Computed values

According to r²SCAN+rVV10, a freestanding (011)-oriented HfO2 thin film 8 cation layers thick, cut from the ferroelectric orthorhombic Pca2_1 phase (polar axis [001], H2O-covered surfaces (4 H2O/37 Å² each)) (remark: not checked against measurements; includes the effect of the field from its faces' net charge) has an excess stress per surface in the direction of the 5.22 Å cell edge (positive values tensile) of -1.52 N/m, a half the slab's total excess 2D stress perpendicular to the 5.22 Å lattice vector (tensile positive) of -2.02 N/m and a magnitude of the shear component of the excess stress per face along the 5.22 Å axis of 0.18 N/m.